We ran binary-encounter-Bethe (BEB) theory on Hartree-Fock orbitals with an ωB97M-V threshold on gaseous RhF(CO)2 (name: dicarbonylfluororhodium) (remark: not checked against measurements; Hartree-Fock's electronic state may differ from DFT's) and found that its total electron-impact ionization cross section Q_ion(10 eV) is 0.0339 Å², its total electron-impact ionization cross section Q_ion(12 eV) is 0.230 Å², its total electron-impact ionization cross section Q_ion(15 eV) is 0.865 Å², its total electron-impact ionization cross section Q_ion(20 eV) is 2.40 Å², its total electron-impact ionization cross section Q_ion(30 eV) is 5.68 Å² and its total electron-impact ionization cross section Q_ion(50 eV) is 8.98 Å². When gaseous LaMe2(OH) (name: hydroxodimethyllanthanum) is calculated with binary-encounter-Bethe (BEB) theory on Hartree-Fock orbitals with an ωB97M-V threshold (remark: not checked against measurements; Hartree-Fock's electronic state may differ from DFT's), the total electron-impact ionization cross section Q_ion(10 eV) is 0.693 Å², the total electron-impact ionization cross section Q_ion(12 eV) is 1.53 Å², the total electron-impact ionization cross section Q_ion(15 eV) is 3.33 Å², the total electron-impact ionization cross section Q_ion(20 eV) is 6.51 Å², the total electron-impact ionization cross section Q_ion(30 eV) is 10.5 Å² and the total electron-impact ionization cross section Q_ion(50 eV) is 13.8 Å². We ran binary-encounter-Bethe (BEB) theory on Hartree-Fock orbitals with an ωB97M-V threshold on gaseous WH2F3 (name: trifluorodihydridotungsten) (remark: not checked against measurements; Hartree-Fock's electronic state may differ from DFT's) and found that its total electron-impact ionization cross section Q_ion(10 eV) is 0.0479 Å², its total electron-impact ionization cross section Q_ion(12 eV) is 0.153 Å², its total electron-impact ionization cross section Q_ion(15 eV) is 0.400 Å², its total electron-impact ionization cross section Q_ion(20 eV) is 1.38 Å², its total electron-impact ionization cross section Q_ion(30 eV) is 3.80 Å² and its total electron-impact ionization cross section Q_ion(50 eV) is 6.18 Å². When gaseous NiBr(NH2) (name: amidobromonickel) is calculated with binary-encounter-Bethe (BEB) theory on Hartree-Fock orbitals with an ωB97M-V threshold (remark: not checked against measurements; its ionization threshold is unsure; Hartree-Fock's electronic state may differ from DFT's), the total electron-impact ionization cross section Q_ion(10 eV) is 0.0211 Å², the total electron-impact ionization cross section Q_ion(12 eV) is 0.478 Å², the total electron-impact ionization cross section Q_ion(15 eV) is 1.88 Å², the total electron-impact ionization cross section Q_ion(20 eV) is 3.98 Å², the total electron-impact ionization cross section Q_ion(30 eV) is 6.69 Å² and the total electron-impact ionization cross section Q_ion(50 eV) is 8.87 Å². We ran binary-encounter-Bethe (BEB) theory on Hartree-Fock orbitals with an ωB97M-V threshold on gaseous AlMe2(dmae) (name: (2-dimethylaminoethoxo)dimethylaluminium) (remark: not checked against measurements) and found that its total electron-impact ionization cross section Q_ion(10 eV) is 0.250 Å², its total electron-impact ionization cross section Q_ion(12 eV) is 0.760 Å², its total electron-impact ionization cross section Q_ion(15 eV) is 2.48 Å², its total electron-impact ionization cross section Q_ion(20 eV) is 7.12 Å², its total electron-impact ionization cross section Q_ion(30 eV) is 14.4 Å² and its total electron-impact ionization cross section Q_ion(50 eV) is 20.7 Å². When gaseous SiCl2(OH2) (name: aquadichlorosilicon) is calculated with binary-encounter-Bethe (BEB) theory on Hartree-Fock orbitals with an ωB97M-V threshold (remark: not checked against measurements), the total electron-impact ionization cross section Q_ion(10 eV) is 0.171 Å², the total electron-impact ionization cross section Q_ion(12 eV) is 0.618 Å², the total electron-impact ionization cross section Q_ion(15 eV) is 2.03 Å², the total electron-impact ionization cross section Q_ion(20 eV) is 4.71 Å², the total electron-impact ionization cross section Q_ion(30 eV) is 8.34 Å² and the total electron-impact ionization cross section Q_ion(50 eV) is 11.2 Å². We ran binary-encounter-Bethe (BEB) theory on Hartree-Fock orbitals with an ωB97M-V threshold on gaseous SnCl2(CO) (name: carbonyldichlorotin) (remark: not checked against measurements) and found that its total electron-impact ionization cross section Q_ion(10 eV) is 0.0248 Å², its total electron-impact ionization cross section Q_ion(12 eV) is 0.431 Å², its total electron-impact ionization cross section Q_ion(15 eV) is 2.09 Å², its total electron-impact ionization cross section Q_ion(20 eV) is 5.05 Å², its total electron-impact ionization cross section Q_ion(30 eV) is 9.08 Å² and its total electron-impact ionization cross section Q_ion(50 eV) is 12.2 Å². When gaseous LuMe3 (name: trimethyllutetium) is calculated with binary-encounter-Bethe (BEB) theory on Hartree-Fock orbitals with an ωB97M-V threshold (remark: not checked against measurements; Hartree-Fock's electronic state may differ from DFT's), the total electron-impact ionization cross section Q_ion(10 eV) is 0.455 Å², the total electron-impact ionization cross section Q_ion(12 eV) is 1.28 Å², the total electron-impact ionization cross section Q_ion(15 eV) is 2.97 Å², the total electron-impact ionization cross section Q_ion(20 eV) is 6.36 Å², the total electron-impact ionization cross section Q_ion(30 eV) is 10.5 Å² and the total electron-impact ionization cross section Q_ion(50 eV) is 13.6 Å².